First-principles data

We ran r2SCAN on cubic In₂ScAgBr₆ (No. 225) and found that its net moment is 0.00 μB per atom.

When hexagonal Lu₄GeC₂Sb (No. 187) is calculated with a learned potential, which relaxed it where DFT didn't, the volume, as a learned potential alone relaxes it is 19.43 Å³ per atom, the formation energy, as a learned potential alone relaxes it is -0.786 eV per atom and the energy above rivals, as a learned potential alone relaxes it is 35 meV per atom.

We ran r2SCAN+rVV10 on tetragonal TaLi₂KS₄ (No. 121) and found that its net moment is 0.00 μB per atom.

We ran r2SCAN on monoclinic MoVS₃ (No. 11) and found that its density is 4.81 g/cm³, its cohesive energy is 4.88 eV/atom and its states at Fermi level is 0.276 per eV per atom.

When cubic AuIrSc₂ (No. 225) is calculated with linear response in PBEsol, the electron-phonon coupling λ is 0.41.

We ran r2SCAN on Heusler Ga₂RhLi and found that its density is 7.64 g/cm³, its energy above competing phases is -9 meV/atom, its cohesive energy is 3.75 eV/atom and its states at Fermi level is 0.34 per eV per atom.

When orthorhombic RhPS (No. 29) is calculated with HSE06, the volume is 14.9 Å³ per atom.

We ran r2SCAN on tetragonal Cu₂CsS₂ (No. 139) and found that its phonon-limited resistivity at 300 K along the best direction in r2SCAN is 36.69 μΩ cm, its ratio of the highest to the lowest resistivity by direction in r2SCAN is 6.35, its phonon-limited resistivity at 77 K by Ziman's formula in r2SCAN is 7.91 μΩ cm, its rise of the phonon-limited resistivity with temperature at 300 K in r2SCAN is 0.367 % per K, its Drude lifetime of the electrons at 300 K is 16.8 fs and its plasma energy in r2SCAN is 2.39 eV.

When orthorhombic Au₂Li₃I₅ (No. 20) is calculated with r2SCAN+rVV10, the volume is 32.8 Å³ per atom.

We ran isotropic Eliashberg theory in PBEsol on hexagonal SnPtYb (No. 189) and found that its superconducting temperature by isotropic Eliashberg theory is 0.0 K.

We ran r2SCAN on Na2(NO2)(NO3) (P1) and found that its net moment is 0.00 μB per atom.

We ran r2SCAN on low quartz (SiO₂) (element: Si, hole: whole) and found that its distance of the first peak above the first inflection is 0.5 eV.

We ran PBEsol on cubic AlHgLi₂ (No. 216) and found that its density is 6.26 g/cm³ and its states at Fermi level is 0.24 per eV per atom.

When trigonal Cu₂BaS₂ (No. 164) is calculated with r2SCAN, the density is 5.44 g/cm³, the energy above competing phases is 86 meV/atom and the cohesive energy is 4.18 eV/atom.

We ran r2SCAN on orthorhombic WNa₂Se₄ (No. 62) and found that its electronic permittivity is 4.81.

When tetragonal CrLi₃F₄ (No. 123) is calculated with r2SCAN+U, the energy of formation is -2.57 eV per atom.